{"compound": "HfZrSr2O6", "space_group": "P4/mmm", "method": "DFT-r2SCAN", "a-axis lattice constant [Å]": 4.128, "lattice parameter c [Å]": 8.258, "mass density [g/cm³]": 6.385, "mean nearest-neighbour (NN) spacing [Å]": 2.228, "shortest Zr–neighbor distance in the first coordination shell [Å]": 2.064, "d_max from Zr to its first coordination shell [Å]": 2.081}
{"compound": "CaCuO2", "space_group": "P4/mmm", "experiment": "a = 3.85, c = 3.16 Å (tetragonal)", "method": "DFT-PBE", "a-axis lattice constant [Å]": 3.877, "lattice parameter c [Å]": 3.203, "mass density [g/cm³]": 4.677, "mean nearest-neighbour (NN) spacing [Å]": 2.083}
{"compound": "ordered W0.5Mo0.5N", "space_group": "P3m1", "system": "-0.8% equibiaxial strain in (0001)", "method": "DFT-PBE", "a-axis lattice constant [Å]": 2.835, "lattice parameter c [Å]": 11.56, "mass density [g/cm³]": 12.70, "mean nearest-neighbour (NN) spacing [Å]": 2.157, "shortest N–neighbor distance in the first coordination shell [Å]": 2.131, "d_max from N to its first coordination shell [Å]": 2.249}
{"compound": "Au2In2O3S3", "space_group": "C2", "method": "DFT-PBEsol", "a-axis lattice constant [Å]": 13.13, "unit-cell parameter b [Å]": 4.061, "lattice parameter c [Å]": 8.332, "mass density [g/cm³]": 7.233, "mean nearest-neighbour (NN) spacing [Å]": 2.085, "conventional unit cell angle β [deg]": 127.5}
{"compound": "MnO2 (manganese dioxide)", "space_group": "P42nm", "experiment": "MnO2 (pyrolusite, P42/mnm): density 5.06 g/cm³ (from specific gravity)", "method": "DFT-PBE", "a-axis lattice constant [Å]": 4.440, "lattice parameter c [Å]": 2.868, "mass density [g/cm³]": 5.107, "mean nearest-neighbour (NN) spacing [Å]": 1.869}
{"compound": "MoReS4", "system": "sheet, +0.5% uniaxial strain in its plane, at right angles to a shortest lattice vector", "method": "DFT-PBE", "a-axis lattice constant [Å]": 3.140, "unit-cell parameter b [Å]": 5.591, "mean nearest-neighbour (NN) spacing [Å]": 2.398, "thickness excluding van der Waals radii [Å]": 3.260, "shortest S–neighbor distance in the first coordination shell [Å]": 2.384, "d_max from S to its first coordination shell [Å]": 2.470}
{"compound": "ZnPbSSe", "space_group": "P4/mmm", "system": "under 6 GPa pressure", "method": "DFT-r2SCAN", "a-axis lattice constant [Å]": 3.889, "lattice parameter c [Å]": 5.639, "mass density [g/cm³]": 7.470, "mean nearest-neighbour (NN) spacing [Å]": 2.750, "shortest Zn–neighbor distance in the first coordination shell [Å]": 2.750, "d_max from Zn to its first coordination shell [Å]": 2.819}
{"compound": "ZnMgAsF", "space_group": "P3m1", "method": "DFT-PBEsol", "a-axis lattice constant [Å]": 4.565, "lattice parameter c [Å]": 4.501, "mass density [g/cm³]": 3.753, "mean nearest-neighbour (NN) spacing [Å]": 2.149, "shortest F–neighbor distance in the first coordination shell [Å]": 2.050, "d_max from F to its first coordination shell [Å]": 2.050}